First-principles data

DFT (PBEsol) predicts that Au2 Cu1 Sn1 (space group Pm, #6) has a mean distance d_avg of the 7 nearest atoms from the Cu site of 2.712 Å.